Compound  Space group  System  Theory  Remark  Result
B-Y co-doped wurtzite AlN with 4.17% B and 4.17% Y on the cation sites  -  zero stress, single Al44B2Y2N48 SQS, monodomain state  hybrid DFT (HSE06)  not checked against measurements  stiffness matrix element C11 382 GPa; stiffness matrix element C12 142 GPa; stiffness matrix element C13 117 GPa; stiffness matrix element C33 363 GPa; stiffness matrix element C44 115 GPa
3-layer WS2 with AbA BcB CbC stacking  -  registry given bottom first, anions in caps  HSE06 on r2SCAN+rVV10 geometries  not checked against measurements  CBM weight on layer 2 from the bottom 0.00 %; CBM weight on layer 3 from the bottom 0.00 %
the reaction AlH2(CH2CHCH2)* → AlH(CH2CHCH2)* + H* on Al/Rh-terminated RhAl(110)  -  -  r2SCAN+rVV10//rev-vdW-DF2  the same calculation in rev-vdW-DF2 missed its lab check  activation energy from the adsorbed reactant 0.03 eV; ETS relative to the gas-phase reactant -3.63 eV
homogeneous gas reaction in which W(CO)5 oxidatively adds SiH2Cl2 to afford W(SiH2Cl)Cl(CO)5  -  -  PBE0-D3(BJ)//ωB97X-D3(BJ)  the same calculation in ωB97M-V missed its lab check on transition metals' reaction enthalpies  ΔrH(298 K) -34.2 kJ/mol
cyclo[CH2CH2CH2CH2CH2CH2CHCH]_ads → cyclo[CH2CH2CH2CHCH2CH2CHCH]_ads + H_ads at the Al/Ir-terminated IrAl(110) surface  -  -  rev-vdW-DF2  -  TS C···H distance (bond cleavage) 1.64 Å; transition-state imaginary-mode wavenumber with immobile slab atoms, sign dropped 721 cm^-1; q_Bader(ads) at the TS -0.28 e; ΔE_ZPE‡ for the forward reaction -0.15 eV
wurtzite GaN  P63mc  Mn on Ga's site, in its lowest form at each charge  hybrid DFT (HSE06)  not checked against measurements  V_rel (q = 0) 1.4 Å³; formation energy sensitivity to equibiaxial tensile strain in the (001) plane for the defect with charge 0, ∂E_form/∂ε -81 meV/%; minimum ∂E_form/∂ε over orientations, uniaxial tension along [100] with lateral relaxation, charge state 0 -30 meV/%; dE_f/dε for uniaxial stress ∥ [100] (ε > 0 in tension, q = 0, max. over orientations) -23 meV/%
ionizing collision of an electron with a free PO2Cl molecule producing POCl + O⁺ + 2e  -  -  CCSD(T)//ωB97X-D3(BJ)  not checked against measurements  thermodynamic energy threshold E_thr at 0 K 18.34 eV
4H-SiC(000-1):H  -  reaction SiH2(g) + H* → SiH3* (insertion in a surface bond) at a surface C atom, 0.98 nm² surface cell  rev-vdW-DF2//r2SCAN+rVV10  not checked against measurements  activation barrier relative to the adsorbed state 0.50 eV; reverse barrier height Eb,rev 2.77 eV
BF3 adsorbed on Si(110)-(1×1)-H with monolayer H termination of the top Si atoms  -  molecular adsorption, coverage 0.80 nm⁻²  r2SCAN+rVV10  -  min. nonbonded d(B···H), B in adsorbate, H in surface 2.35 Å; largest adsorption-induced change in B-F bond length 0.004 Å
neutral N atom interacting with a neutral Kr atom in vacuum  -  lowest-energy state found, with respect to the isolated atoms  scalar-relativistic MP2  not checked against measurements; less sure, as one determinant describes the pair poorly  pair potential V(r) at r = 0.5 Å 551.7 eV
complexation equilibrium [Zn(H2O)6]²⁺ + C2H4NO2⁻ ⇌ [Zn(C2H4NO2)(H2O)4]⁺ + 2 H2O in water  -  ligand, in any protonation state: glycinate  PBE0-D3(BJ)/SMD//B3LYP-D4 with no outer waters  the same calculation in ωB97M-V/SMD missed its lab check; the method's mean absolute error on like measurements is 8.8 log units  log K for binding at 25 °C 13.3
amorphous Al2O3 with 7.2×10¹⁴ OH/cm²  -  reaction O-H* + SiHCl3 → O-SiHCl2* + HCl, 1.11 nm² slab cell, gas phase at 10 Pa  transition-state theory on HSE06-D3(BJ)//r2SCAN+rVV10  not checked against measurements; one patch of a glass that a learned potential made; other bonds change too; the slab has a lower form  kB T² d ln k_des/dT for the gaseous product at 250 °C 0.36 eV; 250 °C desorption rate constant of the gaseous product, as log10(k/s⁻¹) 11.3
amorphous InGaZnO4 with a low mass density of 5.53 g cm⁻³  -  O atom (bonded to 1 In, 1 Ga and 1 Zn; 2.50 Å from the defect) at an O vacancy holding one H (charge -1; as H on metal; the missing O was bonded to 2 In and 1 Zn; nearest metals Zn at 1.7 Å, In at 1.7 Å, In at 2.3 Å, Zn at 3.2 Å and In at 3.3 Å)  DFT (r2SCAN)  such values missed their lab check; a learned potential made the glass; metals trap two of the electrons, and in HSE06 such forms are almost never as stable as charge +1  ¹⁷O quadrupole coupling C_Q (eQV_zz/h) 5.54 MHz; quadrupolar asymmetry 0.39
reaction of adsorbed MoO(NH3) to form adsorbed Mo(NH2)(OH) at the molybdenum/nitrogen-terminated (001) face of beta-phase Mo2N  -  -  harmonic transition-state theory on rev-vdW-DF2  this method missed its lab check on barriers; the program warned about an electronic state  300 °C reverse rate constant, log10(k/s⁻¹) -0.3
gas-phase ion-pair formation e⁻ + SnMe3(NHtBu) → SnMe2(NHtBu)⁺ + CH3⁻ + e⁻  -  -  PBE0-D3(BJ)//ωB97X-D3(BJ)  not checked against measurements  thermodynamic energy threshold E_thr at 0 K 8.75 eV
bare Mo(110) slab  -  inhibitor layer of 1,2,4-triazole (bound by triazole → C2H3N3*), 1.54 nm² supercell  rev-vdW-DF2//r2SCAN+rVV10  r2SCAN+rVV10 missed its lab check on layers' densities and losses  incremental reaction energy per molecule from 0 to 0.7 molecules per nm² -4.53 eV; incremental reaction energy per molecule from 0.7 to 1.3 molecules per nm² -4.56 eV; incremental reaction energy per molecule from 1.3 to 2 molecules per nm² -5.03 eV; incremental reaction energy per molecule from 2 to 2.6 molecules per nm² -4.38 eV; incremental reaction energy per molecule from 2.6 to 3.3 molecules per nm² -2.11 eV
Sr3Ir4Sn4  I-43m  structure optimized with r2SCAN  r2SCAN + SOC  -  product of bulk resistivity and electron mean free path, ρ₀λ, for constant mean free path 34.7 ×10⁻¹⁶ Ω m²
Ru in place of one Si atom in the top plane of the Si-terminated MnP-type RhSi(011) surface  -  axes chosen so that b < a < c  BEEF-vdW on rescaled rev-vdW-DF2 geometries  the same calculation in rev-vdW-DF2 missed its lab check on pure metals  energy to replace one silicon atom with ruthenium using the elemental solids as reservoirs 3.06 eV; solute segregation energy (zero at the corresponding site 4.2 Å deep, negative where this site is more stable) -0.75 eV
neutral Li atom interacting with a neutral Ir atom in vacuum  -  energetically most favorable electronic state identified  scalar-relativistic r2SCAN  -  highest occupied molecular orbital (HOMO) energy at r = 0.4 Å -6.81 eV; highest occupied molecular orbital (HOMO) energy at r = 0.45 Å -6.36 eV; highest occupied molecular orbital (HOMO) energy at r = 0.5 Å -6.03 eV; highest occupied molecular orbital (HOMO) energy at r = 0.6 Å -5.60 eV; highest occupied molecular orbital (HOMO) energy at r = 0.7 Å -5.35 eV; highest occupied molecular orbital (HOMO) energy at r = 0.8 Å -5.17 eV
trimolybdenum silicide  Pm-3n  chemical (antisite) disorder, S_LRO = 0.75, versus 1 for the ordered crystal and 0 for random site occupancy  r2SCAN on PBEsol geometries  -  approximate percentage of the projected density of states at EF on Si atoms 2 %; approximate percentage of the projected density of states at EF on Mo atoms 98 %
unpassivated, adsorbate-free Si(001) surface, 2×1  -  reaction Si2H6(g) → Si2H5* + H* (dissociative adsorption; Si2H5 goes to the Sb atom and H to the Si atom) at the two atoms of one dimer (bare Si and bare Sb), 2.36 nm² surface cell  r2SCAN+rVV10  the saddle covers only part of the step  zero-point correction to Ea from the adsorbed state -0.06 eV; ZPE(TS) − ZPE(separated reactants) -0.04 eV
a shorted capacitor of wurtzite Al0.67Sc0.33N (0001) between Ti-ended TiN(111) electrodes  -  8 cation planes thick, ordered alloy with zigzag chains of the rarer cation, rock-salt TiN strained to fit the film, abrupt single-domain model, with 1 N added for each outermost cation at its top interface, polarized away from the top interface, planes counted from the interface that the polarization points away from  r2SCAN+rVV10  not checked against measurements; the electrode is strained by up to 5.6%; an electrode reconstructed  plane-resolved DOS at E = EF in cation plane no. 7 0.0092 per eV per cation; plane-resolved DOS at E = EF in cation plane no. 8 0.037 per eV per cation
LiCaSi2  Pnma  r2SCAN structure, axes b < a < c  LAK + Boltzmann transport with a constant relaxation time  the same calculation in r2SCAN missed its lab check on Hall coefficients for a constant mean free path; so anisotropic that a polycrystal's value can lie far from the mean  initial slope dρ_H/dB of the ordinary Hall resistivity for B ∥ a at 295 K (negative if electron-like) 5.24 ×10⁻¹⁰ m³/C; ordinary Hall coefficient R0 at 295 K in a weak field parallel to b (negative for electron-like carriers) 20.9 ×10⁻¹⁰ m³/C; low-field ordinary Hall coeff. (295 K, B ∥ c, n-type negative) 4.68 ×10⁻¹⁰ m³/C; ordinary RH at 295 K (low-field limit, directional average, negative if electron-like) 10.3 ×10⁻¹⁰ m³/C
TiN(100) (clean surface)  -  bis(cyclopentadienyl)dihydridomolybdenum adsorbed on a full inhibitor layer of bis(dimethylamino)dimethylsilane (bound by SiMe2(NMe2)2 → SiC4H12N* + C2H6N*; 1.1 per nm²), less one molecule per cell,, 1.78 nm² supercell  transition-state theory on rev-vdW-DF2//r2SCAN+rVV10  not checked against measurements; with estimated vibrations  molecular desorption activation energy from the local Arrhenius slope at 250 °C 1.72 eV; 150 °C rate constant for desorption as the intact molecule, as log10(k/s⁻¹) -2.7; 250 °C rate constant for desorption as the intact molecule, as log10(k/s⁻¹) 1.3; 350 °C rate constant for desorption as the intact molecule, as log10(k/s⁻¹) 3.9